Crystal, Functional, Remark, "log10(kf/s⁻¹) at 200 °C, per site at unit coverages", "log10(kf/s⁻¹) at 300 °C, per site at unit coverages", "log10(kf/s⁻¹) at 400 °C, per site at unit coverages", "log₁₀(k_−1/s⁻¹), reverse step, per site with θ = 1 for each reacting adsorbate, T = 300 °C"
β-Mo2N(001) surface reaction MoO(NH2)Cl3(ad) + H(ad) → MoO(NH2)Cl2(ad) + HCl(ad) (Mo/N termination), harmonic transition-state theory on rev-vdW-DF2, "this method missed its lab check on barriers; a much lower path may exist; the path's real top is probably higher; only an estimate, as no saddle converged", -33.9, -25.6, -19.8, -16.5